DFT results

[LAK with a full core hole on r2SCAN geometries] amorphous Ga-Zn oxide (Ga:Zn = 2:1), O atom (neighbours Ga at 1.84 Å (which has 4 O), Ga at 1.88 Å (3 O), Zn at 1.94 Å (4 O); 2.94 Å from the defect) at an O vacancy (charge 0; the missing O was bonded to 3 Ga; nearest metals Ga at 1.4 Å, Ga at 1.9 Å, Ga at 2.7 Å, Zn at 3.2 Å and Ga at 3.5 Å), 1 eV broadening, energy scale calibrated to ZnO's measured peak (remark: such values missed their lab check; a learned potential made the glass): O K-edge onset energy (σ = 0.25 Mb) = 532.37 eV, O K-edge XAS centroid (528–548 eV) = 538.90 eV, O K-edge XAS peak position (1st of 2 peaks) = 537.4 eV, O K-edge absorption peak energy (2nd of 2 peaks) = 545.4 eV
[r2SCAN with half a core hole] amorphous In-Ga-Zn oxide (In:Ga:Zn = 1:3:6), O atom (neighbours Ga at 1.83 Å (which has 4 O), Zn at 1.92 Å (4 O), Zn at 1.93 Å (4 O)), defect-free, quenched sample 8, 1 eV broadening, energy scale calibrated to ZnO's measured peak (remark: such values missed their lab check; a learned potential made the glass): O K-edge onset energy (σ = 0.25 Mb) = 532.16 eV, O K-edge XAS centroid (528–548 eV) = 538.90 eV, O K-edge XAS peak position (1st of 3 peaks) = 535.6 eV, O K-edge absorption peak energy (2nd of 3 peaks) = 537.0 eV, O K-edge absorption peak energy (3rd of 3 peaks) = 543.1 eV
[r2SCAN with a full core hole] amorphous In-Ga oxide (In:Ga = 1:5), O atom (neighbours Ga at 1.89 Å (which has 4 O), Ga at 1.95 Å (5 O), Ga at 2.13 Å (5 O), In at 2.64 Å (6 O); 1.8 Å from the defect) at an O vacancy (charge +2; the missing O was bonded to 3 Ga; nearest metals Ga at 1.9 Å, Ga at 1.9 Å, Ga at 2.0 Å, Ga at 3.5 Å and Ga at 3.6 Å), 1 eV broadening, energy scale calibrated to ZnO's measured peak (remark: such values missed their lab check; a learned potential made the glass): O K-edge onset energy (σ = 0.25 Mb) = 532.45 eV, O K-edge XAS centroid (528–548 eV) = 538.31 eV, O K-edge XAS peak position (1st of 3 peaks) = 534.2 eV, O K-edge absorption peak energy (2nd of 3 peaks) = 538.9 eV, O K-edge absorption peak energy (3rd of 3 peaks) = 546.8 eV
[LAK with a full core hole on r2SCAN geometries] amorphous indium zinc oxide with an atomic In:Zn ratio of 1:2, mean spectrum of 8 random O atoms, defect-free quenched configuration #3, spectral broadening 1 eV, measured ZnO peak used as the energy calibration standard (remark: such values missed their lab check; a learned potential made the glass): O K-edge onset energy (σ = 0.25 Mb) = 531.73 eV, O K-edge XAS centroid (528–548 eV) = 538.55 eV, oxygen K-shell absorption peak energy Ep (only peak) = 534.2 eV
[r2SCAN with half a core hole] amorphous Ga2O3, O atom (neighbours Ga at 1.81 Å (which has 4 O), Ga at 1.85 Å (5 O), Ga at 1.96 Å (3 O); 2.5 Å from the defect) at an O vacancy (charge 0; the missing O was bonded to 2 Ga; nearest metals Ga at 1.4 Å, Ga at 1.6 Å, Ga at 2.7 Å, Ga at 3.6 Å and Ga at 3.6 Å), 1 eV broadening, energy scale calibrated to ZnO's measured peak (remark: such values missed their lab check; a learned potential made the glass): O K-edge onset energy (σ = 0.25 Mb) = 533.12 eV, O K-edge XAS centroid (528–548 eV) = 539.60 eV, O K-edge XAS peak position (1st of 3 peaks) = 536.3 eV, O K-edge absorption peak energy (2nd of 3 peaks) = 538.6 eV, O K-edge absorption peak energy (3rd of 3 peaks) = 544.1 eV
[r2SCAN with half a core hole] amorphous In-Ga oxide (In:Ga = 2:1), O atom (neighbours Ga at 1.86 Å (which has 4 O), In at 2.06 Å (6 O), In at 2.09 Å (6 O)), defect-free, quenched sample 7, 1 eV broadening, energy scale calibrated to ZnO's measured peak (remark: such values missed their lab check; a learned potential made the glass): O K-edge onset energy (σ = 0.25 Mb) = 531.70 eV, O K-edge XAS centroid (528–548 eV) = 539.08 eV, O K-edge XAS peak position (1st of 2 peaks) = 533.4 eV, O K-edge absorption peak energy (2nd of 2 peaks) = 538.7 eV
[r2SCAN with a full core hole] amorphous indium zinc oxide with an atomic In:Zn ratio of 2:1, O atom (neighbours In at 2.13 Å (which has 6 O), In at 2.17 Å (5 O), In at 2.18 Å (5 O), In at 2.24 Å (5 O)), defect-free quenched configuration #2, spectral broadening 1 eV, measured ZnO peak used as the energy calibration standard (remark: such values missed their lab check; a learned potential made the glass): O K-edge onset energy (σ = 0.25 Mb) = 531.51 eV, O K-edge XAS centroid (528–548 eV) = 538.29 eV, O K-edge XAS peak position (1st of 2 peaks) = 533.2 eV, O K-edge absorption peak energy (2nd of 2 peaks) = 539.6 eV
[LAK with a full core hole on r2SCAN geometries] amorphous indium gallium oxide with an atomic In:Ga ratio of 1:2, O atom (of a hydroxyl; neighbours In at 2.22 Å (which has 6 O), In at 2.24 Å (7 O), In at 2.35 Å (6 O); H at 0.984 Å; 0.98 Å from the defect) at interstitial H (charge +1; as a hydroxyl; nearest metals Ga at 2.4 Å, In at 2.6 Å, In at 2.7 Å, In at 2.9 Å and Ga at 3.1 Å), spectral broadening 1 eV, measured ZnO peak used as the energy calibration standard (remark: such values missed their lab check; a learned potential made the glass): O K-edge onset energy (σ = 0.25 Mb) = 533.37 eV, O K-edge XAS centroid (528–548 eV) = 539.47 eV, O K-edge XAS peak position (1st of 3 peaks) = 536.3 eV, O K-edge absorption peak energy (2nd of 3 peaks) = 539.2 eV, O K-edge absorption peak energy (3rd of 3 peaks) = 545.3 eV
[r2SCAN with a full core hole] amorphous mixed oxide of indium, gallium and zinc in the atomic proportions 1:2:1, O atom (of a hydroxyl; neighbours Ga at 1.88 Å (which has 4 O), In at 2.11 Å (4 O); H at 1.005 Å; 1.0 Å from the defect) at interstitial H (charge +1; as a hydroxyl; nearest metals Ga at 2.4 Å, Ga at 2.5 Å, In at 2.6 Å, Ga at 2.7 Å and In at 3.0 Å), spectral broadening 1 eV, measured ZnO peak used as the energy calibration standard (remark: such values missed their lab check; a learned potential made the glass): O K-edge onset energy (σ = 0.25 Mb) = 533.56 eV, O K-edge XAS centroid (528–548 eV) = 539.77 eV, O K-edge XAS peak position (1st of 2 peaks) = 534.7 eV, O K-edge absorption peak energy (2nd of 2 peaks) = 539.3 eV
[r2SCAN with a full core hole] amorphous mixed oxide of indium, gallium and zinc in the atomic proportions 4:1:1, O atom (neighbours Ga at 1.88 Å (which has 4 O), Ga at 1.96 Å (4 O), Zn at 2.15 Å (3 O), In at 2.16 Å (5 O); 2.33 Å from the defect) at an O vacancy (charge 0; the missing O was bonded to 2 In, 1 Ga and 1 Zn; nearest metals Zn at 1.7 Å, Ga at 2.0 Å, In at 2.4 Å, In at 2.6 Å and Ga at 3.2 Å), spectral broadening 1 eV, measured ZnO peak used as the energy calibration standard (remark: such values missed their lab check; a learned potential made the glass): O K-edge onset energy (σ = 0.25 Mb) = 532.39 eV, O K-edge XAS centroid (528–548 eV) = 538.57 eV, O K-edge XAS peak position (1st of 3 peaks) = 536.5 eV, O K-edge absorption peak energy (2nd of 3 peaks) = 538.3 eV, O K-edge absorption peak energy (3rd of 3 peaks) = 544.8 eV
[r2SCAN with a full core hole] amorphous mixed oxide of indium, gallium and zinc in the atomic proportions 2:1:2, O atom (neighbours In at 2.06 Å (which has 6 O), In at 2.08 Å (5 O), Zn at 2.09 Å (5 O), Zn at 2.20 Å (5 O)), defect-free quenched configuration #5, spectral broadening 1 eV, measured ZnO peak used as the energy calibration standard (remark: such values missed their lab check; a learned potential made the glass): O K-edge onset energy (σ = 0.25 Mb) = 531.39 eV, O K-edge XAS centroid (528–548 eV) = 538.49 eV, O K-edge XAS peak position (1st of 3 peaks) = 534.7 eV, O K-edge absorption peak energy (2nd of 3 peaks) = 537.9 eV, O K-edge absorption peak energy (3rd of 3 peaks) = 540.6 eV
[LAK with a full core hole on r2SCAN geometries] amorphous mixed oxide of indium, gallium and zinc in the atomic proportions 4:2:3, O atom (neighbours Ga at 1.97 Å (which has 5 O), Zn at 2.06 Å (5 O), In at 2.17 Å (6 O), In at 2.20 Å (5 O)), defect-free quenched configuration #6, spectral broadening 1 eV, measured ZnO peak used as the energy calibration standard (remark: such values missed their lab check; a learned potential made the glass): O K-edge onset energy (σ = 0.25 Mb) = 531.84 eV, O K-edge XAS centroid (528–548 eV) = 538.80 eV, O K-edge XAS peak position (1st of 3 peaks) = 534.1 eV, O K-edge absorption peak energy (2nd of 3 peaks) = 538.2 eV, O K-edge absorption peak energy (3rd of 3 peaks) = 540.8 eV
[r2SCAN with a full core hole] amorphous mixed oxide of indium, gallium and zinc in the atomic proportions 5:1:6, O atom (neighbours Zn at 1.90 Å (which has 4 O), Zn at 1.90 Å (4 O), Zn at 2.00 Å (4 O), Zn at 2.05 Å (4 O)), defect-free quenched configuration #6, spectral broadening 1 eV, measured ZnO peak used as the energy calibration standard (remark: such values missed their lab check; a learned potential made the glass): O K-edge onset energy (σ = 0.25 Mb) = 532.19 eV, O K-edge XAS centroid (528–548 eV) = 538.75 eV, O K-edge XAS peak position (1st of 4 peaks) = 534.2 eV, O K-edge absorption peak energy (2nd of 4 peaks) = 537.1 eV, O K-edge absorption peak energy (3rd of 4 peaks) = 543.5 eV, position of the 4th of 4 absorption peaks at the O K edge = 545.5 eV
[r2SCAN with a full core hole] amorphous mixed oxide of indium, gallium and zinc in the atomic proportions 3:2:1, O atom (neighbours In at 2.11 Å (which has 6 O), In at 2.16 Å (6 O), Zn at 2.27 Å (5 O), In at 2.32 Å (6 O)), defect-free quenched configuration #3, spectral broadening 1 eV, measured ZnO peak used as the energy calibration standard (remark: such values missed their lab check; a learned potential made the glass): O K-edge onset energy (σ = 0.25 Mb) = 531.29 eV, O K-edge XAS centroid (528–548 eV) = 537.93 eV, O K-edge XAS peak position (1st of 2 peaks) = 532.9 eV, O K-edge absorption peak energy (2nd of 2 peaks) = 538.6 eV
[LAK with a full core hole on r2SCAN geometries] amorphous mixed oxide of indium, gallium and zinc in the atomic proportions 1:4:1, O atom (neighbours Ga at 1.91 Å (which has 5 O), In at 2.13 Å (5 O), In at 2.16 Å (6 O)), defect-free quenched configuration #4, spectral broadening 1 eV, measured ZnO peak used as the energy calibration standard (remark: such values missed their lab check; a learned potential made the glass): O K-edge onset energy (σ = 0.25 Mb) = 531.26 eV, O K-edge XAS centroid (528–548 eV) = 538.77 eV, O K-edge XAS peak position (1st of 3 peaks) = 532.7 eV, O K-edge absorption peak energy (2nd of 3 peaks) = 538.3 eV, O K-edge absorption peak energy (3rd of 3 peaks) = 540.0 eV
[LAK with a full core hole on r2SCAN geometries] amorphous In-Zn oxide (In:Zn = 1:3), O atom (neighbours Zn at 1.95 Å (which has 4 O), Zn at 2.12 Å (4 O), In at 2.19 Å (5 O), In at 2.35 Å (6 O); 2.2 Å from the defect) at an O vacancy (charge +2; the missing O was bonded to 1 In and 4 Zn; nearest metals Zn at 2.0 Å, Zn at 2.1 Å, Zn at 2.3 Å, In at 2.4 Å and Zn at 3.0 Å), 1 eV broadening, energy scale calibrated to ZnO's measured peak (remark: such values missed their lab check; a learned potential made the glass; includes a lasting rearrangement of the glass): O K-edge onset energy (σ = 0.25 Mb) = 531.51 eV, O K-edge XAS centroid (528–548 eV) = 538.09 eV, O K-edge XAS peak position (1st of 2 peaks) = 533.6 eV, O K-edge absorption peak energy (2nd of 2 peaks) = 535.6 eV
[LAK with a full core hole on r2SCAN geometries] amorphous indium gallium oxide with an atomic In:Ga ratio of 3:1, O atom (neighbours Ga at 1.91 Å (which has 4 O), In at 2.21 Å (6 O), In at 2.21 Å (5 O), In at 2.25 Å (5 O)), defect-free quenched configuration #8, spectral broadening 1 eV, measured ZnO peak used as the energy calibration standard (remark: such values missed their lab check; a learned potential made the glass): O K-edge onset energy (σ = 0.25 Mb) = 531.86 eV, O K-edge XAS centroid (528–548 eV) = 538.49 eV, O K-edge XAS peak position (1st of 2 peaks) = 534.6 eV, O K-edge absorption peak energy (2nd of 2 peaks) = 538.7 eV
[LAK with a full core hole on r2SCAN geometries] amorphous mixed oxide of indium, gallium and zinc in the atomic proportions 3:1:1, O atom (neighbours Ga at 1.82 Å (which has 4 O), In at 2.09 Å (6 O), In at 2.09 Å (5 O)), defect-free quenched configuration #7, spectral broadening 1 eV, measured ZnO peak used as the energy calibration standard (remark: such values missed their lab check; a learned potential made the glass): O K-edge onset energy (σ = 0.25 Mb) = 532.05 eV, O K-edge XAS centroid (528–548 eV) = 538.52 eV, O K-edge XAS peak position (1st of 2 peaks) = 533.8 eV, O K-edge absorption peak energy (2nd of 2 peaks) = 538.6 eV
[r2SCAN with half a core hole] amorphous InGaZnO4 of low density (5.24 g/cm³), O atom (neighbours Ga at 1.81 Å (which has 4 O), Ga at 1.84 Å (4 O), Zn at 2.01 Å (4 O)), defect-free, quenched sample 8, 1 eV broadening, energy scale calibrated to ZnO's measured peak (remark: such values missed their lab check; a learned potential made the glass): O K-edge onset energy (σ = 0.25 Mb) = 533.07 eV, O K-edge XAS centroid (528–548 eV) = 539.26 eV, O K-edge XAS peak position (1st of 3 peaks) = 535.3 eV, O K-edge absorption peak energy (2nd of 3 peaks) = 536.9 eV, O K-edge absorption peak energy (3rd of 3 peaks) = 546.1 eV
[r2SCAN with half a core hole] amorphous indium zinc oxide with an atomic In:Zn ratio of 5:1, O atom (neighbours In at 2.01 Å (which has 5 O), In at 2.02 Å (5 O), In at 2.11 Å (6 O)), quenched structure 7 without defects, reorganized into a lower-energy form, spectrum broadened by 1 eV, energy scale aligned using the measured ZnO peak (remark: such values missed their lab check; a learned potential made the glass): O K-edge onset energy (σ = 0.25 Mb) = 531.63 eV, O K-edge XAS centroid (528–548 eV) = 538.49 eV, O K-edge XAS peak position (1st of 3 peaks) = 534.7 eV, O K-edge absorption peak energy (2nd of 3 peaks) = 539.6 eV, O K-edge absorption peak energy (3rd of 3 peaks) = 546.2 eV
[r2SCAN with half a core hole] amorphous Ga-Zn oxide (Ga:Zn = 1:2), O atom (neighbours Ga at 1.86 Å (which has 4 O), Zn at 1.93 Å (4 O), Zn at 1.95 Å (4 O)), defect-free, quenched sample 4, 1 eV broadening, energy scale calibrated to ZnO's measured peak (remark: such values missed their lab check; a learned potential made the glass): O K-edge onset energy (σ = 0.25 Mb) = 532.21 eV, O K-edge XAS centroid (528–548 eV) = 538.84 eV, O K-edge XAS peak position (1st of 3 peaks) = 535.1 eV, O K-edge absorption peak energy (2nd of 3 peaks) = 537.8 eV, O K-edge absorption peak energy (3rd of 3 peaks) = 542.8 eV
[LAK with a full core hole on r2SCAN geometries] amorphous mixed oxide of indium, gallium and zinc in the atomic proportions 2:3:1, O atom (neighbours Ga at 1.84 Å (which has 4 O), Ga at 1.89 Å (5 O), Zn at 1.94 Å (4 O)), defect-free quenched configuration #3, spectral broadening 1 eV, measured ZnO peak used as the energy calibration standard (remark: such values missed their lab check; a learned potential made the glass): O K-edge onset energy (σ = 0.25 Mb) = 532.59 eV, O K-edge XAS centroid (528–548 eV) = 538.77 eV, O K-edge XAS peak position (1st of 2 peaks) = 535.4 eV, O K-edge absorption peak energy (2nd of 2 peaks) = 546.4 eV
[LAK with a full core hole on r2SCAN geometries] amorphous In-Ga-Zn oxide (In:Ga:Zn = 2:1:3), O atom (neighbours Zn at 1.98 Å (which has 4 O), In at 2.05 Å (4 O), In at 2.22 Å (6 O); 2.28 Å from the defect) at an O vacancy (charge +2; the missing O was bonded to 3 In and 1 Zn; nearest metals Zn at 2.1 Å, In at 2.2 Å, In at 2.4 Å, In at 2.6 Å and In at 3.5 Å), 1 eV broadening, energy scale calibrated to ZnO's measured peak (remark: such values missed their lab check; a learned potential made the glass; includes a lasting rearrangement of the glass): O K-edge onset energy (σ = 0.25 Mb) = 531.07 eV, O K-edge XAS centroid (528–548 eV) = 538.11 eV, O K-edge XAS peak position (1st of 4 peaks) = 532.3 eV, O K-edge absorption peak energy (2nd of 4 peaks) = 534.3 eV, O K-edge absorption peak energy (3rd of 4 peaks) = 539.8 eV, position of the 4th of 4 absorption peaks at the O K edge = 545.2 eV
[LAK with a full core hole on r2SCAN geometries] amorphous mixed oxide of indium, gallium and zinc in the atomic proportions 3:1:2, O atom (of a hydroxyl; neighbours Zn at 1.99 Å (which has 4 O), In at 2.16 Å (6 O), Ga at 2.30 Å (5 O); H at 0.973 Å; 0.97 Å from the defect) at interstitial H (charge +1; as a hydroxyl; nearest metals Zn at 2.5 Å, In at 2.7 Å, Ga at 2.8 Å, Ga at 3.0 Å and In at 3.1 Å), spectral broadening 1 eV, measured ZnO peak used as the energy calibration standard (remark: such values missed their lab check; a learned potential made the glass; the structure isn't a minimum in HSE06): O K-edge onset energy (σ = 0.25 Mb) = 533.88 eV, O K-edge XAS centroid (528–548 eV) = 539.15 eV, oxygen K-shell absorption peak energy Ep (only peak) = 536.5 eV